First-principles data

cubic platinum(II) bromide (PtBr2) (Pa-3) (at the lattice parameters of PdBr2) was studied in HSE06 hybrid DFT, where its theoretical E_gap equals 0.0 eV.